When Al2InSc2 in P4/mbm, tetragonal is calculated with r2SCAN meta-GGA, the occupation n_3p per Al atom is 2.4 and the occupied Al 3p band centre relative to EF is -2.65 eV. We ran r2SCAN meta-GGA on Rb2Zn(H2P2O7)2·2H2O in P-1, triclinic and found that its occupation n_4p per Rb atom is 6.0, its centroid of the occupied Rb 4p PDOS (E_VBM = 0) is -8.03 eV, its occupation n_3d per Zn atom is 10, its centroid of the occupied Zn 3d PDOS (E_VBM = 0) is -3.03 eV, its occupation n_1s per H atom is 0.4 and its centroid of the occupied H 1s PDOS (E_VBM = 0) is -6.94 eV.